Computed values

formula & case & method & remark & C_Q(¹⁷O) [MHz] \\
\hline
amorphous InGaZnO$_4$ & O atom (bonded to 2 In, 1 Ga and 1 Zn at 1.86 to 2.51 Å), defect-free, quenched sample 4 & r2SCAN with semicore states & such values missed their lab check; a learned potential made the glass & -2.90 \\